DFT results

Crystal, System, Theory, Theoretical band gap [eV], lab value
thortveitite-type In2Ge2O7 (110) surface, 10.6 Å thick layer, PBEsol+D3, 1.45, bulk In2Ge2O7 (C2/m): band gap 4.43 eV